{"formula": "hydrogen loss from adsorbed CH2CCH (CH2CCH* → CHCCH* + H*) on the Mo/Si-terminated (110) slab of tetragonal MoSi2", "xc": "optB88-vdW//rev-vdW-DF2", "remark": "not checked against measurements", "energy change of the surface reaction, each species adsorbed on its own [eV]": 0.24}
{"formula": "NbAl3 (niobium trialuminide)", "sg": "I4/mmm", "case": "Ca(Al) center, the lowest of the inequivalent sites, rich limits set by the pure elements or spontaneous vacancies, ignoring other compounds", "xc": "PBEsol on r2SCAN geometries", "remark": "not checked against measurements", "solution energy of Ca under Nb-rich conditions, relative to bulk Ca [eV]": 1.77, "solution energy of Ca under Al-rich conditions, relative to bulk Ca [eV]": 2.34}